Calculated properties

formula, symmetry, case, method, result
Ba2SrTi3O9, Cmmm, +1.6% uniaxial strain along [100], rigid-ion Morse (force field), E_strained − E_unstrained 2.294 meV atom⁻¹; longitudinal stress in uniaxial tension (+) or compression (−) 3.617 GPa
Zn2SeS, P-4m2, "+2% biaxial strain in the (001) plane, other dimensions held", PBEsol, E_strained − E_unstrained 6.971 meV atom⁻¹; mean in-plane stress (negative in compression) 2.840 GPa
BiNbTe4, Imma, "ε_biax = +1% in the (010) plane, all other strains zero", PBEsol, E_strained − E_unstrained 1.138 meV atom⁻¹; mean in-plane stress (negative in compression) 0.620 GPa
Bi5SbSe2Te7, P3m1, -0.5% (0001) biaxial strain, rVV10, E_strained − E_unstrained 0.342 meV atom⁻¹; mean in-plane stress (negative in compression) -0.330 GPa